We ran DD-PBE0 on HSE06 geometries on a Fe-for-Al substitution in corundum (aluminum(III) oxide) (charge -1, spin 2, about C1 symmetry, nucleus: Al with 6 O at 1.86 to 1.99 Å, 3.44 Å from the atom with the most spin) and found that its quadrupole coupling eQVzz/h of ²⁷Al is -5.09 MHz and its net spin on the atom (in its Voronoi cell) is 0.002 electrons.